Simulation summary

bare cubic TaN(100), distorted, reaction Mo(C6H6)2 → Mo(C6H6)* + C6H6*, 1.54 nm² surface unit cell / RPBE//r2SCAN+rVV10 (remark: r2SCAN+rVV10 missed its lab check on barriers; a lower, reacted state exists; a structure isn't fully relaxed; from a constrained structure, not a true saddle; its electronic state is in doubt; the ideal slab's distortion is peculiar to this cell) / Ea from the adsorbed state -0.02 eV
disordered RuO2 layer on Ru(0001), with 3.8 OH per nm² (a model of ruthenium's native oxide), carrying the product of O-H* + MoF6 → O-MoF5* + HF, reaction MoF5* + H2 → MoHF4* + HF, 1.57 nm² surface unit cell / RPBE//r2SCAN+rVV10 (remark: not checked against measurements; its electronic state is in doubt; one patch of a glass that a learned potential made; the precursor's own reaction is doubtful) / Ea from the adsorbed state 0.85 eV / energy of the transition state with respect to the separated reactants 1.00 eV
clean tungsten (110) surface, reaction C6H5* + H2 → C6H6 + H* at a full inhibitor layer of C6H6 (bound by C6H6 → C6H5* + ½ H2; 2.7 per nm²), 1.48 nm² surface unit cell / rev-vdW-DF2//r2SCAN+rVV10 (remark: r2SCAN+rVV10 missed its lab check on layers' densities and losses; a lower path may exist; the saddle may be that of another motion) / Ea from the adsorbed state 0.55 eV / energy of the transition state with respect to the separated reactants 0.47 eV / largest local barrier along the path, from an on-path minimum 1.02 eV
methylated amorphous SiO2 with 2.8 Si-CH3/nm² and 1.4 OH/nm² (model of SiOCH), reaction Si(NCO)4 → SiC4N4O4(CH3)* (in which the surface's Si-C bond parts, with what it took from the surface in brackets), 1.45 nm² surface unit cell / rev-vdW-DF2//r2SCAN+rVV10 (remark: r2SCAN+rVV10 missed its lab check on barriers; one patch of a glass that a learned potential made; the slab may have a lower form) / Ea from the adsorbed state 2.61 eV / energy of the transition state with respect to the separated reactants 1.90 eV
amorphous HfO2 with 6.7 OH per nm², reaction [C4H9S]* + Y(MeCp)3 → MeCp* + [C4H9S]Y(MeCp)2 (Y(MeCp)3 = tris(methylcyclopentadienyl)yttrium) at a full inhibitor layer of butanethiol (bound by BuSH + OH* → C4H9S* + H2O; 3.3 per nm²), 1.19 nm² cell / ωB97M-V//r2SCAN+rVV10 (remark: not checked against measurements; crowded by its periodic images; from a constrained structure, not a true saddle; one patch of a glass that a learned potential made) / Ea from the adsorbed state 1.21 eV
clean copper (111) surface, reaction C2H2N3* + H2O → triazole + OH* at a full inhibitor layer of 1,2,4-triazole (bound by triazole → C2H2N3* + ½ H2; 5.4 per nm²), 1.48 nm² surface unit cell / r2SCAN+rVV10 (remark: this method missed its lab check on layers' densities and losses; from a constrained structure, not a true saddle; includes a rearrangement of the surface; other bonds change too) / Ea from the adsorbed state 0.35 eV
model of the native oxide film on cobalt, wurtzite CoO(0001) with bridging OH at a surface density of 5.7 nm⁻², reaction Ru(cymene)(chd) → C16H21Ru* + H* (by C-H scission, and then H2O leaves to the gas, taking the surface's OH with it; Ru(cymene)(chd) = (1,3-cyclohexadiene)(p-cymene)ruthenium), 1.40 nm² surface unit cell / r2SCAN+rVV10 (remark: this method missed its lab check on barriers; a lower path may exist) / Ea from the adsorbed state 1.29 eV / energy of the transition state with respect to the separated reactants 0.03 eV
amorphous Si3N4 with 4.3 × 10¹⁴ F/cm² and 4.3 × 10¹⁴ NH/cm², reaction N-H* + Hf(OtBu)4 → N-Hf(OtBu)3* + tBuOH (Hf(OtBu)4 = tetrakis(tert-butoxo)hafnium), 1.16 nm² surface unit cell / HSE06-D3(BJ)//r2SCAN+rVV10 (remark: r2SCAN+rVV10 missed its lab check on barriers; crowded by its periodic images; its edge-sharing tetrahedra may be unusually reactive; one patch of a glass that a learned potential made; the slab has a lower form) / Ea from the adsorbed state 0.72 eV / energy of the transition state with respect to the separated reactants -0.65 eV
Si(100)-2×1 fully covered by H–Si–Si–NH2 dimers with the same orientation along the row, reaction N-H* + HfCl4 → N-HfCl3* + HCl, 1.18 nm² surface unit cell / ωB97M-V//r2SCAN+rVV10 (remark: r2SCAN+rVV10 missed its lab check on barriers) / Ea from the adsorbed state 1.40 eV / energy of the transition state with respect to the separated reactants -0.66 eV
clean molybdenum (110) surface, reaction CH3O3S* → CH3O2S* + O* at a full inhibitor layer of methanesulfonic acid (bound by MeSO3H → CH3SO3* + ½ H2; 5.9 per nm²), 1.54 nm² surface unit cell / r2SCAN+rVV10 (remark: this method missed its lab check on layers' densities and losses) / barrier height 1.44 eV
hexagonal-phase La2O3(0001) hydroxylated to 10.0 OH groups/nm², reaction O-H* + HfCp(NMe2)3 → O-Hf(C5H5)(NMe2)2* + HNMe2 (HfCp(NMe2)3 = (cyclopentadienyl)tris(dimethylamido)hafnium), 1.20 nm² surface unit cell / rev-vdW-DF2//r2SCAN+rVV10 (remark: r2SCAN+rVV10 missed its lab check on barriers; includes a rearrangement of the surface; the slab has a lower form; the surface has many forms, and lower ones may exist) / Ea from the adsorbed state 0.25 eV
bare tetragonal W2N(001) (β-Mo2N structure type), reaction Ru(EtCp)2 → C14H17Ru* + H* (by C-H scission, on the surface's metal atoms; Ru(EtCp)2 = bis(ethylcyclopentadienyl)ruthenium), 1.46 nm² surface unit cell / rev-vdW-DF2//r2SCAN+rVV10 (remark: r2SCAN+rVV10 missed its lab check on barriers; crowded by its periodic images; its electronic state is in doubt; the adsorbed molecule has a nearly broken bond; the slab has a lower form) / Ea from the adsorbed state 0.20 eV
adsorbate-free (010) face of NiSi (Miller indices referred to the Pnma cell with b shortest), reaction HfCp(NMe2)3 → Hf(NMe2)3* + C5H5* (with further changes of bonds; HfCp(NMe2)3 = (cyclopentadienyl)tris(dimethylamido)hafnium), 1.13 nm² surface unit cell / optB88-vdW//r2SCAN+rVV10 (remark: r2SCAN+rVV10 missed its lab check on barriers; a lower path may exist; crowded by its periodic images; other bonds change too; the slab has a lower form) / Ea from the adsorbed state 1.39 eV / energy of the transition state with respect to the separated reactants -0.48 eV
clean ruthenium (10-10) surface, reaction RuO4 → RuO3* + O*, 0.92 nm² surface unit cell / RPBE//r2SCAN+rVV10 (remark: r2SCAN+rVV10 missed its lab check on barriers; a bond of the adsorbed molecule is much longer than in the gas; a higher saddle may lie on the way; its electronic state is in doubt; other bonds change too; r2SCAN+rVV10's magnetism here may be an artefact) / Ea from the adsorbed state 0.49 eV
bare Co(0001), reaction HfCpCl3 → Hf(C5H5)Cl2* + Cl* (HfCpCl3 = trichloro(cyclopentadienyl)hafnium), 0.84 nm² cell / optB88-vdW//r2SCAN+rVV10 (remark: r2SCAN+rVV10 missed its lab check on barriers) / Ea from the adsorbed state 0.00 eV / energy of the transition state with respect to the separated reactants -1.71 eV
(0001)-oriented 4H-SiC whose topmost Si atoms each carry one OH, reaction O-H* + Mo(PhEt)2 → O-Mo(PhEt)(PhEt·H)* (Mo(PhEt)2 = bis(ethylbenzene)molybdenum), 0.98 nm² surface unit cell / rev-vdW-DF2//r2SCAN+rVV10 (remark: r2SCAN+rVV10 missed its lab check on barriers; a lower path may exist; an electron probably moves on adsorption; crowded by its periodic images; on the hexagonally stacked one of this polytype's two terraces) / Ea from the adsorbed state 2.41 eV
pristine TiN(100), reaction W(CO)6 → W(CO)5* + CO* at a full inhibitor layer of aniline (bound by aniline → C6H6N* + ½ H2; 4.5 per nm²), 1.78 nm² surface unit cell / r2SCAN+rVV10 (remark: not checked against measurements; an unconfirmed saddle; its electronic state is in doubt) / Ea from the adsorbed state 2.39 eV
hydroxylated monoclinic ZrO2(-111), with 4.5 bridging OH per nm², carrying the product of O-H* + Ru(dmpd)2 → O-Ru(dmpd)* + Hdmpd, reaction Ru(dmpd)* + H2 → RuH(dmpd)* + H* (with that H on an atom that held the fragment), 1.33 nm² surface unit cell / r2SCAN+rVV10 (remark: not checked against measurements; includes a rearrangement of the surface; the precursor's own reaction is doubtful) / Ea from the adsorbed state 0.89 eV
amorphous WO3 with 4.1 × 10¹⁴ OH/cm² (model of W native oxide), reaction C2H5O* + H2 → EtOH + H* at a full inhibitor layer of ethanol (bound by EtOH + OH* → C2H5O* + H2O; 3.4 per nm²), 1.46 nm² surface unit cell / HSE06-D3(BJ)//r2SCAN+rVV10 (remark: r2SCAN+rVV10 missed its lab check on layers' densities and losses; one patch of a glass that a learned potential made) / Ea from the adsorbed state 2.00 eV / energy of the transition state with respect to the separated reactants 1.88 eV / reaction energy to the adsorbed products, relative to the separated reactants 0.87 eV / E(separated products) − E(separated reactants) 0.90 eV / product desorption energy 0.03 eV
amorphous Al2O3 surface with 7.2 F atoms per nm², reaction Ru(PhEt)(Et-chd) → Ru(PhEt)* + Et-chd (Ru(PhEt)(Et-chd) = (1-ethyl-1,4-cyclohexadiene)(ethylbenzene)ruthenium), 1.11 nm² surface unit cell / HSE06-D3(BJ)//r2SCAN+rVV10 (remark: r2SCAN+rVV10 missed its lab check on barriers; a higher saddle may lie on the way; a lower path may exist; crowded by its periodic images; one patch of a glass that a learned potential made; the saddle may be that of another motion; the slab has a lower form) / Ea from the adsorbed state 2.21 eV / energy of the transition state with respect to the separated reactants 0.65 eV
amorphous Ta2O5 surface with an OH density of 4.7 nm⁻², reaction O-H* + MoCp2H2 → O-MoH(C5H5)2* + H2 (MoCp2H2 = bis(cyclopentadienyl)dihydridomolybdenum), 1.27 nm² surface unit cell / r2SCAN+rVV10 (remark: this method missed its lab check on barriers; a lower path may exist; a structure isn't fully relaxed; one patch of a glass that a learned potential made; the slab has a lower form) / Ea from the adsorbed state 1.40 eV / energy of the transition state with respect to the separated reactants 0.07 eV
clean C54-TiSi2(001), reaction C2H3O2* + H2 → AcOH + H* at a full inhibitor layer of acetic acid (bound by AcOH → C2H3O2* + H*; 3.2 per nm²), 1.57 nm² surface unit cell / rev-vdW-DF2//r2SCAN+rVV10 (remark: r2SCAN+rVV10 missed its lab check on layers' densities and losses; other bonds change too; the saddle covers only part of the step; the slab has a lower form) / Ea from the adsorbed state 0.89 eV / energy of the transition state with respect to the separated reactants 0.79 eV / largest local barrier along the path, from an on-path minimum 0.89 eV
clean platinum (111) surface, reaction C2H3O2* → CH3* + CO2 at a full inhibitor layer of acetic acid (bound by AcOH → C2H3O2* + ½ H2; 7.2 per nm²), 1.67 nm² surface unit cell / optB88-vdW//r2SCAN+rVV10 (remark: r2SCAN+rVV10 missed its lab check on layers' densities and losses; a higher saddle may lie on the way) / barrier height 2.51 eV
Cl-terminated Si0.5Ge0.5(100)-(2×1) (one Cl per dimer atom), reaction Cl* + PH2(tBu) → PH(tBu)* + HCl (PH2(tBu) = (tert-butyl)phosphine), 1.22 nm² surface unit cell / ωB97M-V//r2SCAN+rVV10 (remark: r2SCAN+rVV10 missed its lab check on barriers; a lower, reacted state exists; one random arrangement of the alloy) / Ea from the adsorbed state 0.62 eV